First-principles data

r2SCAN+rVV10 run on Ba4IrO6 (R-3c), K substituting for Ba (8-fold site), 1 in 16 finished: total magnetic moment per cell = 5 μ_B, maximum spin magnetic moment on a single atom = 0.699 μ_B
DFT-r2SCAN run on kyanite (Al2SiO5), Ir_{Si} center (site 2 of 2), 1 out of 4 finished: total magnetic moment per cell = 1 μ_B, maximum spin magnetic moment on a single atom = 0.473 μ_B
DFT-PBEsol run on α-Ga2O3 (R-3c, no. 167), Cd_{Ga} center, 1 out of 28 finished: total magnetic moment per cell = 1 μ_B, maximum spin magnetic moment on a single atom = 0.108 μ_B
r2SCAN+rVV10 run on geikielite (MgTiO3) (R-3, no. 148), Ta_{Mg} center, 1 out of 14 finished: total magnetic moment per cell = 3 μ_B, maximum spin magnetic moment on a single atom = 0.401 μ_B
DFT-r2SCAN run on GdAlO3 (Imma, no. 74), neutral v_{O} center (5-fold site), cell size N_atoms = 40 finished: total magnetic moment per cell = 56 μ_B, maximum spin magnetic moment on a single atom = 6.970 μ_B
DFT-HSE06 run on ZnSe, C_{Se} center, 1 out of 16 (remark: doubtful) finished: total magnetic moment per cell = 0.250 μ_B, maximum spin magnetic moment on a single atom = 0.069 μ_B
WC run on scheelite-type BaMoO4, Co_{Mo} center, 1 out of 4 finished: total magnetic moment per cell = 2.985 μ_B, maximum spin magnetic moment on a single atom = 1.545 μ_B
r2SCAN+rVV10 run on V2O3F3 (P1, no. 1), W_{V} center (site 1 of 4), 1 out of 12 finished: total magnetic moment per cell = 7 μ_B, maximum spin magnetic moment on a single atom = 0.781 μ_B
MS1 run on Cd2HgS2Te (I-4m2, no. 119), P_{Te} center, 1 out of 5 (remark: doubtful) finished: total magnetic moment per cell = 0.499 μ_B, maximum spin magnetic moment on a single atom = 0.087 μ_B
MS1 run on MgPb3Sn2Se6 (P3m1, no. 156), neutral Pb_{Se} center (site 6 of 6), cell size N_atoms = 36 (remark: doubtful) finished: total magnetic moment per cell = 0.390 μ_B, maximum spin magnetic moment on a single atom = 0.058 μ_B
r2SCAN+rVV10 run on MgMnIn4S8 (R3m, no. 160), Cl_{S} center (next to 3 In and 1 Mg), 1 out of 16 (remark: not the ground state; doubtful: the moment doesn't fit the electron count, so bands are partly filled on this k-mesh) finished: total magnetic moment per cell = 9.776 μ_B, maximum spin magnetic moment on a single atom = 4.482 μ_B
DFT (LDA) run on HP-Bi2O3, Pd_{Bi} center (5-fold site), 12.5% Pd doping finished: total magnetic moment per cell = 1 μ_B, maximum spin magnetic moment on a single atom = 0.482 μ_B
DFT-r2SCAN run on Ta4Co7Ag (R-3m, no. 166), neutral v_{Ta} center (next to 3 Ag, 9 Co and 4 Ta), cell size N_atoms = 36 (remark: doubtful: two programs disagree under PBEsol) finished: total magnetic moment per cell = 33.97 μ_B
rMS-RPBEl run on NaZr2VF11 (C2/m, no. 12), O_{F} center (site 4 of 5), 1 out of 22 finished: total magnetic moment per cell = 5 μ_B, maximum spin magnetic moment on a single atom = 2.371 μ_B
DFT-PBEsol run on HfI4 (P-1, no. 2), neutral H_{i} center, cell size N_atoms = 30 finished: total magnetic moment per cell = 1 μ_B, maximum spin magnetic moment on a single atom = 0.393 μ_B
DFT (LDA) run on Ga5Al3P5As3 (P1, no. 1), neutral v_{Ga} center (site 1 of 5), cell size N_atoms = 32 (remark: doubtful: the moment doesn't fit the electron count, so bands are partly filled on this k-mesh) finished: total magnetic moment per cell = 0.594 μ_B, maximum spin magnetic moment on a single atom = 0.161 μ_B